Compound  Space group  Functional  Remark  Harmonic mean of the directional hole effective masses [m0]
HfZrTi2O8 (hafnium zirconium titanium oxide)  C222, #21  mBJ  doubtful  3.211